## clean Ru(0001), surface Ru atom (bonded to 9 Ru, and to Al of the adsorbate; level with the adsorbate-free surface's top heavy atom; one of 3 alike) beside reacted AlMe2Cl (split into CH3Al (on Ru), CH3 (on Ru) and Cl (on Ru)), coverage 0.99 per nm²
PBEsol ΔSCF on r2SCAN+rVV10 geometries results
remark: its lab check passed, but had no case like this; other products may be lower
Fermi-referenced Ru 3d5/2 XPS binding energy calibrated to a single measured peak: 279.60 eV
Ru 3d5/2 relative binding energy (substrate line set to zero): -0.39 eV